Simulation summary

| Compound | Case | Functional | Remark | Result |
|---|---|---|---|---|
| hydrogenated amorphous silicon carbonitride (SiCN:H) with 39% H (modelled as Si36N22C28H54) | reaction Si-H + H2 → Si-H + H2 of one molecule with one Si-H bond, at one 1.48 Å bond picked as typical, with the attacked Si bonded to 1 H, 1 N and 2 C, and the leaving H to 1 Si, in the product | r²SCAN+rVV10 | the glass is a bond-switching model | Bader charge of the attacked Si 2.81 e; Bader charge of the molecule's attacking H -0.67 e |
| amorphous SiOₓ with x = 1.75 (modelled as Si40O70) | reaction Si-Si + H2O → Si-OH + H-Si of one molecule with one Si-Si bond, at one 2.29 Å bond picked for a low transition state and as typical, with the attacked Si bonded to 3 O and 1 Si, and the leaving Si to 3 O and 1 Si at angles of 100°, 109° and 120° to the bond, at the transition state | r²SCAN+rVV10 | the glass is a bond-switching model; other bonds change too | Bader charge of the attacked Si 3.13 e; Bader charge of the leaving Si 2.71 e; Bader charge of the molecule's O -1.31 e; Bader charge of the transferred H -0.27 e |
| organosilicate glass (SiCOH) with one methyl group to three Si (modelled as Si30C10O55H30) | reaction Si-O + H2 → Si-H + H-O of one molecule with one Si-O bond, at one 1.61 Å bond picked as typical, with the attacked Si bonded to 4 O, and the leaving O to 2 Si at an angle of 132° to the bond, at the transition state | r²SCAN+rVV10 | the glass is a bond-switching model | Bader charge of the attacked Si 3.22 e; Bader charge of the leaving O -1.54 e; Bader charge of the molecule's attacking H -0.60 e; Bader charge of the transferred H 0.57 e |
| normal-density SiO2 continuous random network generated by bond switching | reaction Si-O + NH3 → Si-NH2 + H-O of one molecule with one Si-O bond, product state for one 1.63 Å Si–O bond chosen for a low-energy transition state, attacked Si bonded to 4 O, leaving O bonded to 2 Si with a bond angle of 133° | r²SCAN+rVV10 | the glass is a bond-switching model | Bader charge of the attacked Si 3.22 e; Bader charge of the leaving O -1.48 e; Bader charge of the molecule's N -1.64 e; Bader charge of the transferred H 0.67 e |
| organosilicate glass (SiCOH) with CH3/Si = 2/3 (Si27C18O45H54 model) | reaction Si-CH3 + CH3OH → Si-OCH3 + CH4 of one molecule with one Si-CH3 bond, post-reaction structure, single representative site, starting from Si-C length 1.83 Å, attacked Si coordination 3 O + 1 C, leaving C coordination 3 H + 1 Si, angles at C of 109, 111 and 112 deg to the bond | r²SCAN+rVV10 | the glass is a bond-switching model | Bader charge of the attacked Si 3.26 e; Bader charge of the molecule's O -1.39 e |
| a-SiC:H with 42 at.% H (modeled as Si40C44H60) | reaction Si-CH3 + NH3 → Si-NH2 + CH4 of one molecule with one Si-CH3 bond, at one 1.89 Å bond picked as typical, with the attacked Si bonded to 4 C, and the leaving C to 3 H and 1 Si at angles of 104°, 109° and 122° to the bond, in the product | r²SCAN+rVV10 | the glass is a bond-switching model | Bader charge of the attacked Si 2.89 e; Bader charge of the molecule's N -1.62 e |
| Si44N62H26 supercell representing amorphous SiN:H with 20 at% H | reaction Si-H + H2O → Si-OH + H2 of one molecule with one Si-H bond, at one 1.48 Å bond picked for a low transition state, with the attacked Si bonded to 1 H and 3 N, and the leaving H to 1 Si, with the molecule beside it, before it reacts | r²SCAN+rVV10 | the glass is a bond-switching model | Bader charge of the attacked Si 3.00 e; Bader charge of the leaving H -0.68 e; Bader charge of the molecule's O -1.28 e; Bader charge of the transferred H 0.64 e |
| amorphous-phase Si2N2O | reaction Si-N + NH3 → Si-NH2 + H-N of one molecule with one Si-N bond, before exposure to the molecule, at a single typical 1.75 Å bond, target Si 4-fold coordinated by N, leaving N 3-fold by Si at 90° and 151° to the bond | r²SCAN+rVV10 | a learned potential made the glass | Bader charge of the attacked Si 3.11 e; Bader charge of the leaving N -2.29 e |
| amorphous Si-O-C network in which 9% of the atoms are C and none are H (model stoichiometry Si42C10O64) | reaction Si-C + H2 → Si-H + H-C of one molecule with one Si-C bond, at one 1.98 Å bond picked for a low transition state and for a low product, with the attacked Si bonded to 3 O and 1 C, and the leaving C to 4 Si at angles of 108°, 108° and 120° to the bond, with the molecule beside it, before it reacts | r²SCAN+rVV10 | the glass is a bond-switching model | Bader charge of the attacked Si 3.09 e; Bader charge of the leaving C -2.77 e; Bader charge of the molecule's attacking H 0.02 e; Bader charge of the transferred H -0.01 e |
| Si22C22O33H66 supercell representing low-k OSG (SiCOH) with one terminal methyl per Si | reaction Si-CH3 + NH3 → Si-NH2 + CH4 of one molecule with one Si-CH3 bond, molecule-free starting structure, one bond selected as typical: 1.85 Å long, 3 O and 1 C on the Si to be attacked, 3 H and 1 Si on the outgoing C, whose other bonds lie at 110°, 111° and 112° to it | r²SCAN+rVV10 | the glass is a bond-switching model | Bader charge of the attacked Si 3.16 e; Bader charge of the leaving C -0.76 e |
| hydrogenated amorphous silicon, with 10% H (modelled as H12Si108) | reaction Si-Si + H2 → Si-H + H-Si of one molecule with one Si-Si bond, at one 2.33 Å bond picked as typical, with the attacked Si bonded to 4 Si, and the leaving Si to 4 Si at angles of 89°, 111° and 134° to the bond, at the transition state | r²SCAN+rVV10 | a learned potential made the glass; other bonds change too | Bader charge of the attacked Si 0.61 e; Bader charge of the leaving Si 0.13 e; Bader charge of the molecule's attacking H -0.44 e; Bader charge of the transferred H -0.44 e |
| borophosphosilicate glass with three B and two P to 14 Si (modelled as Si28B6P4O75) | reaction Si-O + HF → Si-F + H-O of one molecule with one Si-O bond, at one 1.61 Å bond picked for a low product, with the attacked Si bonded to 4 O, and the leaving O to 1 B and 1 Si at an angle of 130° to the bond, before the molecule comes | r²SCAN+rVV10 | the glass is a bond-switching model | Bader charge of the attacked Si 3.26 e; Bader charge of the leaving O -1.63 e |
| amorphous SiOCN with 11 at.% H (Si40O40N18C10H14 model) | reaction Si-O + NH3 → Si-NH2 + H-O of one molecule with one Si-O bond, pre-reaction complex at a representative 1.64 Å Si–O bond, attacked Si coordinated by 4 O, leaving O by 2 Si at 114° to that bond | r²SCAN+rVV10 | the glass is a bond-switching model | Bader charge of the attacked Si 3.26 e; Bader charge of the leaving O -1.63 e; Bader charge of the molecule's N -1.35 e; Bader charge of the transferred H 0.44 e |
| amorphous SiO2 with one OH group per six Si atoms (Si36O75H6 model) | reaction Si-O + HF → Si-F + H-O of one molecule with one Si-O bond, product of attack on a representative 1.61 Å Si–O bond, attacked Si initially coordinated by 4 O, leaving O by 2 Si at 156° to that bond | r²SCAN+rVV10 | the glass is a bond-switching model; the attacked bond doesn't fully break | Bader charge of the attacked Si 3.28 e; Bader charge of the leaving O -1.53 e; Bader charge of the molecule's F -0.86 e; Bader charge of the transferred H 0.71 e |